DFT results

MnGe4SSe4 (R3m) / PET-OMat-S (machine-learned potential) (remark: not the ground state) / enthalpy of formation: -0.26 eV per atom
Mo2N (R-3m) / r²SCAN / enthalpy of formation: -0.31 eV per atom; vs experiment: Mo2N (phase not stated): formation enthalpy -19.5 kcal/mol (298 K)
TaAgPtNi intermetallic (I-4m2) / PBEsol / enthalpy of formation: -0.19 eV per atom
SnClBr3 (Cc) / rVV10 / enthalpy of formation: -0.92 eV per atom
Zr6Si2P (P-62m) / r2SCAN+D3(BJ) / enthalpy of formation: -0.98 eV per atom
TlCdRhF6 (thallium cadmium rhodium fluoride) (P312) / PBEsol / enthalpy of formation: -1.79 eV per atom
YSc2Ni3 intermetallic (P4/mmm) / r2SCAN-L (remark: doubtful: it includes the strain energy of another functional's geometry) / enthalpy of formation: -0.43 eV per atom
CdY3C (cadmium yttrium carbide) (Pm-3m) / HSE06 (remark: doubtful: it includes the strain energy of another functional's geometry) / enthalpy of formation: -0.44 eV per atom
GaS (gallium monosulfide) (R-3m) / rev-vdW-DF2 / enthalpy of formation: -0.73 eV per atom; vs experiment: GaS (P63/mmc): formation enthalpy -209.3 kJ/mol (298 K)
Al2CS (P-4m2) / PET-OMAD-S+D3(BJ) (machine-learned potential) / enthalpy of formation: -0.56 eV per atom
ScRhSi (P-62m) / PBEsol / enthalpy of formation: -1.14 eV per atom
Na2SrSnBr6 (sodium strontium tin bromide) (R3) / PET-OMAD-S (machine-learned potential) / enthalpy of formation: -1.59 eV per atom